First-principles data

| crystal | symmetry | theory | Voigt–Reuss–Hill shear modulus [GPa] | E_VRH [GPa] | stiffness matrix element C11 [GPa] | stiffness matrix element C12 [GPa] | stiffness matrix element C13 [GPa] | stiffness matrix element C33 [GPa] |
|---|---|---|---|---|---|---|---|---|
| ordered Cd0.2Zn0.8S | R3m | Stillinger-Weber (force field) | 29.23 | 78.11 | 121.3 | 56.60 | 58.28 | 126.7 |